Simulation summary

Compound	Symmetry	System	Functional	Remark	Result
D022 tantalum trialuminide	I4/mmm, tetragonal	-	GGA-PBEsol	-	lowest q = 0 optical phonon frequency ν_opt (minus sign if imaginary) 162.6 cm^-1
W2VSi2C5	P3m1	-	GGA-PBEsol	-	lowest q = 0 optical phonon frequency ν_opt (minus sign if imaginary) 49.86 cm^-1
YNbS4	P2/c, monoclinic	in the LaNbS4 lattice	HSE	-	lowest q = 0 optical phonon frequency ν_opt (minus sign if imaginary) 65.00 cm^-1
Ba2Ga	I4/mcm, tetragonal	-	GGA-PBEsol	-	lowest q = 0 optical phonon frequency ν_opt (minus sign if imaginary) -72.62 cm^-1
Br2ICl	C2/m, monoclinic	+3% (001) biaxial strain, out-of-plane dimension fixed	HSE06+D3	-	lowest q = 0 optical phonon frequency ν_opt (minus sign if imaginary) -89.17 cm^-1
ScZrN2	P4/mmm, tetragonal	under uniaxial strain of -0.5% in the [110] direction	HSE	-	lowest q = 0 optical phonon frequency ν_opt (minus sign if imaginary) 250.3 cm^-1
BaSrGaGe	Amm2	-	GGA-PBEsol	-	lowest q = 0 optical phonon frequency ν_opt (minus sign if imaginary) 76.86 cm^-1
Mg3VO4	P2/c, monoclinic	(100)-plane biaxial strain: -3.6%	HSE	-	lowest q = 0 optical phonon frequency ν_opt (minus sign if imaginary) 226.1 cm^-1
As2S2Se	R3m, rhombohedral	-	MACE-MPA-0+D3(BJ) (machine-learned potential)	-	lowest q = 0 optical phonon frequency ν_opt (minus sign if imaginary) 70.98 cm^-1
dicobalt carbide (Co2C)	Pnnm, orthorhombic	-	r²SCAN	-	lowest q = 0 optical phonon frequency ν_opt (minus sign if imaginary) 136.3 cm^-1
HfCoZn	Cmcm	+1.5% uniaxial strain along [100], other dimensions held	r²SCAN	-	lowest q = 0 optical phonon frequency ν_opt (minus sign if imaginary) 117.5 cm^-1
Mg2KInS4	I-42m, tetragonal	in the Mg2AgInS4 lattice	r²SCAN+D4	-	lowest q = 0 optical phonon frequency ν_opt (minus sign if imaginary) 36.70 cm^-1; average electronic part of the relative permittivity 4.005; directionally averaged long-wavelength refractive index 2.001; linear birefringence (e-ray index minus o-ray index) 0.086
Cs3RbAu2P2	Pm	-	GGA-PBEsol	-	lowest q = 0 optical phonon frequency ν_opt (minus sign if imaginary) 32.76 cm^-1
IrAgCu3	Cm, monoclinic	(001)-plane biaxial strain: +1.2%	PET-OMAD-S (machine-learned potential)	-	lowest q = 0 optical phonon frequency ν_opt (minus sign if imaginary) 54.93 cm^-1
MnCo	Pmma	at 2 GPa	HSE12	-	lowest q = 0 optical phonon frequency ν_opt (minus sign if imaginary) 163.3 cm^-1
Bi3AsSe6	R3m, rhombohedral	+2% (0001) biaxial strain, out-of-plane dimension fixed	r²SCAN+D3(BJ)	-	lowest q = 0 optical phonon frequency ν_opt (minus sign if imaginary) -58.39 cm^-1
YV2Ga2	I4/mmm	-	HSE	-	lowest q = 0 optical phonon frequency ν_opt (minus sign if imaginary) 138.9 cm^-1
BiSc3Se6	Pm, monoclinic	-	rVV10	-	lowest q = 0 optical phonon frequency ν_opt (minus sign if imaginary) 49.48 cm^-1
PtNi2	Cmcm, orthorhombic	-	EAM (force field)	-	lowest q = 0 optical phonon frequency ν_opt (minus sign if imaginary) 101.0 cm^-1
Ag2CdSiSe3Te	Cm	-3% biaxial strain in the (100) plane	PET-OMAD-S (machine-learned potential)	-	lowest q = 0 optical phonon frequency ν_opt (minus sign if imaginary) 15.90 cm^-1
SrLa2SnO6	R3, rhombohedral	in the CaLa2SnO6 lattice	r²SCAN	-	lowest q = 0 optical phonon frequency ν_opt (minus sign if imaginary) 97.20 cm^-1; average electronic part of the relative permittivity 4.096; directionally averaged long-wavelength refractive index 2.024; linear birefringence (e-ray index minus o-ray index) -0.080
Ga4NP3	Amm2	-	r²SCAN	-	lowest q = 0 optical phonon frequency ν_opt (minus sign if imaginary) 79.40 cm^-1
La2Pd2PBiO2	P4mm	-	PET-OMAD-S (machine-learned potential)	doubtful: it relaxed to a cell whose proportions differ from the given one's by over 8%	lowest q = 0 optical phonon frequency ν_opt (minus sign if imaginary) -59.39 cm^-1
Al4N3P	P-43m	-	PET-OMAD-S (machine-learned potential)	-	lowest q = 0 optical phonon frequency ν_opt (minus sign if imaginary) 211.6 cm^-1; mean phonon thermal conductivity κ_ph at a temperature of 300 K 63.90 W m-1 K-1; isotopically pure lattice thermal conductivity κ_pure at room temperature, averaged over x, y and z 63.91 W m-1 K-1